DFT results

polar o-ZrO₂ co-doped on the cation sublattice with Y (6.25%) and Ta (6.25%), fully relaxed, one Zr₂₈Y₂Ta₂O₆₄ special quasirandom structure (SQS), single-domain, x_1 along the long axis and x_3 along P, with P referenced to fluorite / DFT-r2SCAN (remark: not checked against measurements) / 33 component of the piezoelectric strain tensor d -2.0 pm/V / 31 component of the piezoelectric strain tensor d -4.4 pm/V / 32 component of the piezoelectric strain tensor d -2.8 pm/V / 15 component of the piezoelectric strain tensor d -3.8 pm/V / 24 component of the piezoelectric strain tensor d 9.1 pm/V / film piezoelectric modulus d33,f under substrate clamping, along c -4.13 pm/V
polar Pca2₁ HfO₂ containing Gd on 6.25% of cation sites together with compensating O-site vacancies on 1.56% of O sites, fully relaxed, one Hf₃₀Gd₂O₆₃ special quasirandom structure (SQS), single-domain, x_1 along the long axis and x_3 along P, with P referenced to fluorite / DFT-HSE06 (remark: not checked against measurements) / 33 component of the piezoelectric strain tensor d -1.7 pm/V / 31 component of the piezoelectric strain tensor d -3.7 pm/V / 32 component of the piezoelectric strain tensor d -1.7 pm/V / 15 component of the piezoelectric strain tensor d -3.7 pm/V / 24 component of the piezoelectric strain tensor d 5.5 pm/V / film piezoelectric modulus d33,f under substrate clamping, along c -3.25 pm/V
wurtzite-phase Al₀.₆₇Sc₀.₃₃N in which 4.17% of the anions are replaced by carbon and 4.17% by oxygen, zero pressure, one Al₃₂Sc₁₆C₂N₄₄O₂ SQS, single-domain state / r2SCAN+rVV10 (remark: this method missed its lab check) / 33 component of the piezoelectric strain tensor d 21.9 pm/V / 31 component of the piezoelectric strain tensor d -7.7 pm/V / 15 component of the piezoelectric strain tensor d -2.4 pm/V / film piezoelectric modulus d33,f under substrate clamping, along c 12.36 pm/V
wurtzite GaN with 16.7% Be and 16.7% Zr on the cation sublattice, zero pressure, one Ga₃₂Be₈Zr₈N₄₈ SQS, single-domain state / r2SCAN+rVV10 (remark: this method missed its lab check) / 33 component of the piezoelectric strain tensor d 10.6 pm/V / 31 component of the piezoelectric strain tensor d -4.2 pm/V / 15 component of the piezoelectric strain tensor d -2.4 pm/V / film piezoelectric modulus d33,f under substrate clamping, along c 6.99 pm/V
wurtzite-type AlN with scandium on 33.3% of the cation sites, segregated to every second (0001) plane, Al₃₂Sc₁₆N₄₈ supercell, zero stress, monodomain / r2SCAN+rVV10 / 33 component of the piezoelectric strain tensor d 14.4 pm/V / 31 component of the piezoelectric strain tensor d -5.6 pm/V / 15 component of the piezoelectric strain tensor d -3.3 pm/V / film piezoelectric modulus d33,f under substrate clamping, along c 8.18 pm/V
wurtzite-type GaN doped with magnesium on 2.08% of the cation sites and oxygen on 2.08% of the anion sites, zero pressure, one Ga₄₇MgN₄₇O SQS, single-domain state / r2SCAN+rVV10 (remark: this method missed its lab check) / 33 component of the piezoelectric strain tensor d 2.8 pm/V / 31 component of the piezoelectric strain tensor d -1.5 pm/V / 15 component of the piezoelectric strain tensor d -3.3 pm/V / film piezoelectric modulus d33,f under substrate clamping, along c 2.07 pm/V
polar Pca2₁ Hf₀.₅Zr₀.₅O₂ containing Yb on 12.5% of cation sites together with compensating O-site vacancies on 3.12% of O sites, fully relaxed, one Hf₁₄Zr₁₄Yb₄O₆₂ special quasirandom structure (SQS), single-domain, x_1 along the long axis and x_3 along P, with P referenced to fluorite / DFT (LDA) (remark: not checked against measurements; functionals disagree widely) / 33 component of the piezoelectric strain tensor d -1.8 pm/V / film piezoelectric modulus d33,f under substrate clamping, along c -1.65 pm/V
polar o-Hf₀.₅Zr₀.₅O₂ co-doped on the cation sublattice with Sc (12.5%) and Ta (12.5%), fully relaxed, one Hf₁₂Zr₁₂Sc₄Ta₄O₆₄ special quasirandom structure (SQS), single-domain, x_1 along the long axis and x_3 along P, with P referenced to fluorite / DFT-PBEsol (remark: not checked against measurements) / 33 component of the piezoelectric strain tensor d -2.1 pm/V / 31 component of the piezoelectric strain tensor d -3.8 pm/V / 32 component of the piezoelectric strain tensor d -2.3 pm/V / 15 component of the piezoelectric strain tensor d -3.8 pm/V / 24 component of the piezoelectric strain tensor d 8.3 pm/V / film piezoelectric modulus d33,f under substrate clamping, along c -3.90 pm/V